Calculations on an O atom (neighbours Ga at 1.91 Å (which has 3 O), In at 2.10 Å (5 O), In at 2.14 Å (6 O); 2.6 Å from the defect) at an O vacancy with one H 2.2 Å away (charge 0; as H on metal; the missing O was bonded to 3 Ga; the metals nearest to the vacant site are Ga at 1.6 Å, Ga at 1.7 Å, Ga at 2.4 Å, Ga at 3.7 Å and Ga at 3.7 Å) in a-InGaZnO (In:Ga:Zn = 1:4:1) with r2SCAN (remark: not checked against measurements; a learned potential made the glass; this form is never the stable one in HSE06) yield an isotropic ¹⁷O hyperfine coupling of 2.3 MHz, a principal ¹⁷O hyperfine value (smallest in size) of 6.2 MHz, a principal ¹⁷O hyperfine value (middle in size) of -7.2 MHz and a principal ¹⁷O hyperfine value (largest in size) of 8.0 MHz.

With LAK on r2SCAN geometries, we obtain for an O atom (neighbours Ga at 1.82 Å (which has 5 O), In at 2.08 Å (5 O), In at 2.27 Å (5 O); 3.35 Å from the defect) at an O vacancy with one H 2.7 Å away (charge 0; as H on metal; the missing O was bonded to 2 In and 2 Ga; the metals nearest to the vacant site are In at 1.9 Å, Ga at 2.1 Å, In at 2.2 Å, Ga at 2.5 Å and Ga at 3.6 Å) in a-InGaO (In:Ga = 2:1) (remark: not checked against measurements; a learned potential made the glass; this form is never the stable one in HSE06) an isotropic ¹⁷O hyperfine coupling of -32.0 MHz, a principal ¹⁷O hyperfine value (smallest in size) of -25.0 MHz, a principal ¹⁷O hyperfine value (middle in size) of -25.2 MHz and a principal ¹⁷O hyperfine value (largest in size) of -45.7 MHz.

With r2SCAN, we obtain for an O atom (neighbours Ga at 1.85 Å (which has 4 O), Ga at 1.93 Å (5 O), Ga at 1.99 Å (4 O); 2.76 Å from the defect) at an O vacancy holding one H (charge 0; as H on metal; the missing O was bonded to 3 Ga; nearest metals Ga at 1.8 Å, Ga at 2.1 Å, Ga at 2.1 Å, In at 3.2 Å and Ga at 3.4 Å) in amorphous In-Ga oxide (In:Ga = 1:5) (remark: not checked against measurements; a learned potential made the glass; it may ionize in a larger cell; this form is never the stable one in HSE06) an isotropic ¹⁷O hyperfine coupling of -79.2 MHz, a principal ¹⁷O hyperfine value (smallest in size) of -73.4 MHz, a principal ¹⁷O hyperfine value (middle in size) of -74.0 MHz and a principal ¹⁷O hyperfine value (largest in size) of -90.2 MHz.